Simulation summary

## Ag3Al2GaS6 (space group P31m, #157)
r2SCAN+D3(BJ) results
remark: doubtful: it includes the strain energy of another functional's geometry
enthalpy of mixing ΔH_mix from the P3m1 end members AgAlS2 and AgGaS2: 1.751 meV per atom

## Ag3AlGa2S6 (space group P31m)
r2SCAN+D3(BJ) results
remark: doubtful: it includes the strain energy of another functional's geometry
enthalpy of mixing ΔH_mix from the P3m1 end members AgAlS2 and AgGaS2: 1.707 meV per atom